First-principles data

Crystal; Theory; Remark; Log10 of the backward rate constant in s⁻¹ (300 °C, per site at unit coverages)
the reaction MoCp2Cl2* + B* → MoCp2Cl* + BCl* on Mo(110); harmonic transition-state theory on rev-vdW-DF2; "this method missed its lab check on barriers; an adsorbate's ring lies on the surface, and has nearly left its metal; the barrier may be far too high, as the path may not begin at the reactant's lowest pose"; -23.5
ring ligand loss from adsorbed Ni(cyclo[CCHCHCHCH])(CH2CHCH2) to give Ni(CH2CHCH2)* and cyclo[CCHCHCHCH]* on the Al termination of NiAl(100); harmonic transition-state theory on rev-vdW-DF2; "this method missed its lab check on barriers; the saddle has no imaginary mode on a rigid slab; close to its periodic image, so may depend on the cell's size"; 3.8